Computed values

Compound & Space group & System & Method & Remark & Result \\
\hline
NiSi(010) surface step SiCl3N(CH3)2(ad) → SiCl2N(CH3)2(ad) + Cl(ad) (Ni/Si-terminated, cell edges b < a < c) & - & - & r2SCAN+rVV10//rev-vdW-DF2 & not checked against measurements & ΔE_r (each adsorbed species calculated separately) -1.63 eV \\
In interstitial near the amorphous HfO2/amorphous InGaZn4O7 interface & - & 2.7 Å into the amorphous HfO2 from interface 1, bonded to 5 O at charge +3, bonded to 2 Hf + 3 O at charge +1 & hybrid DFT (HSE06) & one site in one model; one charge is only metastable; not converged with the cell's size; this method missed its lab check & (+3/+2) charge transition level above the VBM of amorphous InGaZn4O7 4.66 eV; trap level (+3/+2) below E_C of a-InGaZn4O7 -2.19 eV; (+3/+2) charge transition level above the VBM of amorphous HfO2 4.45 eV; trap level (+3/+2) below E_C of a-HfO2 1.11 eV; (+3/+1) charge transition level above the VBM of amorphous InGaZn4O7 3.64 eV; trap level (+3/+1) below E_C of a-InGaZn4O7 -1.16 eV \\
freestanding ZrO2 membrane with (-111) faces and 6 cation layers, derived from the monoclinic P21/c polymorph & - & bare, defects per 44 Å²: 2 Sm on Zr and 1 V_O, dopant position: cation layer 2 (surface = 1) & one-shot HSE06 on r2SCAN+rVV10 orbitals and geometries & not checked against measurements; includes a move of the O vacancy to the surface & Sm dopant solution energy vs. bixbyite Sm2O3 taken in and monoclinic ZrO2 expelled 0.213 eV per Sm \\
bimolecular oxidative-addition reaction between Rh(CH2CHCH2)(CO)(g) and H2S(g) producing RhH(CH2CHCH2)(SH)(CO)(g) & - & - & transition-state theory with Eckart tunneling on ωB97M-V//ωB97X-D3(BJ) & this method missed its lab check on rates; in ωB97M-V at 300 °C it's limited by collisions, so only an upper bound; part of the path wasn't followed, so the barrier may be higher; overstated, as the saddle lies below the reactants; may be far slower at low pressure & base-10 logarithm of the limiting high-pressure rate constant k_∞ in cm³ molecule⁻¹ s⁻¹ at 100 °C -9.4; base-10 logarithm of the limiting high-pressure rate constant k_∞ in cm³ molecule⁻¹ s⁻¹ at 200 °C -9.3; base-10 logarithm of the limiting high-pressure rate constant k_∞ in cm³ molecule⁻¹ s⁻¹ at 300 °C -9.3; base-10 logarithm of the limiting high-pressure rate constant k_∞ in cm³ molecule⁻¹ s⁻¹ at 400 °C -9.3 \\
zinc blende SiGe & #216 & complex formed by interstitial O and a Ge-site vacancy, ordered-alloy cell, spin magnetization 0 μB with defect charge 0 and 1 μB with defect charge -1, defect charge -1 taken in a metastable atomic arrangement & hybrid DFT (HSE06) & such values missed their lab check & reorganisation energy λ for q = 0, starting at the q = -1 equilibrium geometry 0.16 eV; Huang–Rhys factor in charge state 0, starting from the geometry of charge state -1 13; effective mode energy in charge state 0, one-dimensional 0/-1 configuration coordinate 12 meV; reorganisation energy λ for q = -1, starting at the q = 0 equilibrium geometry 0.17 eV; Huang–Rhys factor in charge state -1, starting from the geometry of charge state 0 14; effective mode energy in charge state -1, one-dimensional 0/-1 configuration coordinate 12 meV \\
a-InGaZnO4 (cooling rate 3 K/ps) & - & mean spectrum of 8 random O atoms, pristine structure from quench run 7, 1 eV line broadening, absolute energy scale set by the measured peak of ZnO & r2SCAN with a full core hole & not checked against measurements; a learned potential made the glass & X-ray absorption cross section at the single peak of the oxygen K edge 1.00 Mb \\
Ni2AuSn4 intermetallic & #166 & (10-10) single crystal, transport along [-12-10], fully diffuse surface scattering (p = 0) & r2SCAN + a Boltzmann size-effect model & not checked against measurements; its bulk resistivity comes from a calculation that missed its lab check & resistivity at 295 K for a film thickness of 5 nm 20.0 μΩ-cm; resistivity at 295 K for a film thickness of 10 nm 14.1 μΩ-cm; resistivity at 295 K for a film thickness of 20 nm 10.9 μΩ-cm \\
initially unpassivated ruthenium (10-10) surface with sulfur adsorbed to an areal density of 6.5 atoms/nm² & - & reaction 1/2 S2(g) → S(surface), A = 0.92 nm² per surface cell & rev-vdW-DF2//r2SCAN+rVV10 & r2SCAN+rVV10 missed its lab check; r2SCAN+rVV10's magnetism here may be an artefact & mean reaction energy between zero coverage and this coverage -3.39 eV; interval-averaged reaction energy (coverage from 4.4/nm² to the current coverage) -3.02 eV \\
α-Al2O3 & #167 & complex formed by interstitial Cu and Ga incorporated on the Al sublattice, charge 0, spin 1/2, about C3 symmetry, nucleus: Al with 6 O at 1.85 to 2.00 Å, 2.79 Å from the atom with the most spin, mean of 3 alike & PBEsol on HSE06 geometries & this charge is never the stable one & e²qQ/h of ²⁷Al -3.71 MHz; N↑ − N↓ in the atom's Voronoi cell 0.000 electrons \\
C vacancy near the interface of SiO2 on the (11-20) face of 4H-SiC & - & at a depth of 2.3 Å in the 4H-SiC from interface 1, site bound to 4 Si & hybrid DFT (HSE06) & one site in one model; the carrier is trapped on other atoms nearby; involves a charge that breaks a bond of the interface's own; this method missed its lab check; includes rebonding & vertical (+2 → +1) level relative to the valence band maximum of 4H-SiC 1.61 eV; lattice relaxation energy following the vertical +2 → +1 transition 1.36 eV; mass-weighted displacement ΔQ between charge states +2 and +1 10.8 amu^½ Å \\
4H-SiC & - & complex formed by interstitial N and N incorporated on the C sublattice, 4H polytype, charge +1, Cs symmetry, local vibrational mode: the 5th highest of 5, in a phonon gap & DFT (r2SCAN) & - & kinetic energy distribution (KED) fraction of the mode for the defect N nearest Si 0.36; mode KE fraction on one Si (1.84 Å from defect N) 0.06; mode KE fraction on one Si (1.67 Å from defect N) 0.06; normalised kinetic energy distribution (KED) weight of the Si atom contributing more to the mode out of 2 nearby 0.04; fraction of the mode's kinetic energy on a nearby Si atom (smaller contribution of 2 such atoms) 0.04; displacement angle θ from the c axis (defect N nearest Si) 74 ° \\
diamond cubic Si & Fd-3m & Te on Si's site next to interstitial F, charge 0, spin 1/2, about C3v symmetry, nucleus: Si with 4 Si at 2.35 to 2.36 Å, 3.68 Å from the atom with the most spin, mean of 6 alike & PBEsol on HSE06 geometries & the cell is far too small for this state; sensitive to the k-mesh & N↑ − N↓ in the atom's Voronoi cell 0.011 electrons \\